DFT results

We ran r²SCAN on ordered Ta₀.₂₅Nb₀.₇₅Pd₂ in Immm and found that its average distance between Nb and its 10 nearest neighbours is 2.766 angstrom.